Calculated properties

Within scalar-relativistic Hartree-Fock, a pair of neutral N and Mn atoms in vacuum (lowest electronic state found, head-on collision, by centre-of-mass energy) (remark: not checked against measurements) is found to have a distance of closest approach (at 10 eV) of 1.202 Å, a distance of closest approach (at 30 eV) of 0.940 Å, a distance of closest approach (at 100 eV) of 0.718 Å, a distance of closest approach (at 300 eV) of 0.542 Å, a distance of closest approach (at 1000 eV) of 0.3537 Å and a distance of closest approach (at 3000 eV) of 0.2191 Å.